Formula	Space group	System	Functional	Remark	Result
WSSe	-	sheet, +1% uniaxial strain in its plane, at right angles to a shortest lattice vector	DFT (PBEsol)	-	me* 0.38 m_e
trigonal Ge2In2O5	P-3m1, no. 164	-	GW (G₀W₀@PBE)	-	calculated E_gap 0.58 eV
cubic MgAg2Cd	Fm-3m, no. 225	-	r2SCAN meta-GGA	-	N(E) within ~0.2 eV of EF 0.253 states/eV per atom; average band velocity magnitude at EF 14.29 10⁵ m/s; arithmetic mean of the Voigt and Reuss shear moduli 24.83 GPa; Young's modulus E in the Hill approximation 67.61 GPa; C11 89.98 GPa; C12 76.91 GPa
γ-InSe	R3m, no. 160	biaxial ε∥ = +1%, (0001) plane	PBE+D3(BJ)	-	strain along the (0001) plane normal -0.836 %
half-Heusler HfNiSi	-	(001) in-plane biaxial strain of -2.25%, no out-of-plane cell relaxation	DFT (PBEsol)	-	calculated E_gap 0.70 eV
Hf3N2O3	Cmcm	at 4 GPa	DFT (PBE)	-	me* 0.90 m_e
rhombohedral FeF3	R-3c	-	DFT (PBEsol)	not the ground state	magnetic moment 1.25 Bohr magnetons per atom
ScNbCS	R3m	-	PET-OMAD-S (machine-learned potential)	-	mean atomic volume 13.9 Å³ per atom
MgCaO2	R-3m	+2% biaxial strain in the (11-20) plane	PBE+D3	-	hole eff. mass (directional harmonic avg.) 0.924 m_e
trigonal Cd3SSeTe	P3m1, no. 156	(0001) in-plane biaxial strain of +3%, no out-of-plane cell relaxation	r2SCAN meta-GGA	-	strain energy 16.02 meV/atom; average of the two in-plane principal stresses (tension taken as positive) 2.964 GPa
orthorhombic Sr3Zr2TiO9	Cmmm, no. 65	+1.5% shear deformation between [010] and [100]	PBE0+D3(BJ)-ATM	-	calculated E_gap 4.88 eV
In3GaSb4	P-43m	-	SCAN	-	mean atomic volume 33.2 Å³ per atom
trigonal Al2PAs	P3m1, no. 156	biaxial ε∥ = -0.75%, (0001) plane	MACE-MPA-0+D3(BJ) (machine-learned potential)	-	strain energy 1.359 meV/atom; average of the two in-plane principal stresses (tension taken as positive) -1.371 GPa
WReS3Se	-	sheet, +1.5% uniaxial strain in its plane, at right angles to a shortest lattice vector	DFT (PBE)	-	N(E) within ~0.2 eV of EF 0.513 states/eV per atom; strain energy 1.572 meV/atom; uniaxial stress as force per unit width (positive for tension) 1.231 N/m
Sc2CaZrO6	R3	-	DFT (PBE)	-	formation enthalpy -3.41 eV/atom
monoclinic Al2S3	Cc, no. 9	biaxial ε∥ = -3%, (001) plane	DFT (PBEsol)	-	me* 0.46 m_e